Simulation summary

Ga2O3 (space group Ia-3) by NEVPT2 → energy of Cr³⁺'s ⁴T2 band 2.236 eV, energy of Cr³⁺'s ⁴T1(F) band 3.27 eV